Compound, Space group, Theory, Shear elastic modulus [GPa], Modulus of elasticity in tension [GPa]
ScRhZrRuTe2, P21/m, r2SCAN meta-GGA, 53, 140